DFT results

a Si dangling bond (backed by three C) near the interface of SiO2 on 4H-SiC(1-100), 0.2 Å into the 4H-SiC from interface 1, total charge 0, reaction: Si• + HF → Si-F + H
functional: LC-ωPBE + transition-state theory with a kT/h prefactor
remark: one path at one site in one model; the released atom ends up bonded, not free; a higher saddle may be missing; not checked against measurements
log10(k_forward [s⁻¹]), ZPE included, at 125 °C: -0.6
log10(k_forward [s⁻¹]), ZPE included, at 400 °C: 5.2